Calculated properties

[HSE06 on r2SCAN geometries] non-crystalline InGaZnO4 formed by cooling at 3 kelvin per picosecond, In atom (with a share of the trapped electrons; neighbours O at 2.20, 2.22 and 2.24 Å; nearest metal Zn at 2.96 Å; 3.88 Å from the defect) at interstitial H (charge -1; as a hydroxyl; nearest metals Zn at 2.3 Å, Ga at 2.3 Å, In at 2.5 Å, Ga at 2.8 Å and In at 2.8 Å) (remark: such values missed their lab check, which had only other elements; a learned potential made the glass; it may ionize in a larger cell; metals trap two of the electrons, and in HSE06 such forms are almost never as stable as charge +1): ¹¹⁵In quadrupolar coupling constant C_Q = -294 MHz, quadrupolar asymmetry = 0.83